| compound | space group | theory | resistivity times mean free path along worst axis [×10⁻¹⁶ Ω m²] |
|---|---|---|---|
| MnBi2SbO8 | No. 65 | r2SCAN+U | 80.2 |
| niobium indium silicide Nb12In3Si | No. 47 | r2SCAN meta-GGA | 13.9 |